Within derived from perturbation theory for the dielectric response (r²SCAN), Br3 Cl5 Na1 Nb1 (P1) is found to have a partial birefringence n_g − n_m of 0.442.